{"formula": "In-Ga-Zn oxide (amorphous, 1:4:1 metal atomic ratio)", "case": "O atom (bonded to 2 In and 2 Ga; 2.94 Å from the defect) at an O vacancy (charge 0; the missing O was bonded to 2 Ga and 1 Zn; nearest metals Ga at 1.5 Å, Ga at 1.6 Å, Zn at 2.2 Å, Zn at 3.6 Å and Zn at 3.6 Å)", "xc": "HSE06 on r2SCAN geometries", "remark": "such values missed their lab check; a learned potential made the glass", "quadrupole coupling C_Q of ¹⁷O [MHz]": 4.98}
{"formula": "a-GaZnO (Ga:Zn = 2:1)", "case": "O atom (bonded to 3 Ga at 1.80 to 2.00 Å), quenched structure 5, no defects", "xc": "r2SCAN", "remark": "such values missed their lab check; a learned potential made the glass", "quadrupole coupling C_Q of ¹⁷O [MHz]": 5.08, "field-gradient asymmetry η": 0.59}